Simulation summary

Formula	Space group	System	Theory	Result
Cu₅NiSn₂	Amm2	(010) biaxial strain, ε∥ = -3%, ε⊥ = 0	LDA	DOS within ~0.2 eV of EF 0.362 states/eV per atom; mean biaxial stress (tension positive) -13.18 GPa
B2 NiMn	Pm3̄m	-	PBEsol	net magnetization 2.15 μB/atom
Ga3AlN4	Cm	-	LDA	cell volume per atom 10.9 A^3/atom
CdZn₅Se₃Te₃	P3m1	-	PBEsol	incompressibility 53 GPa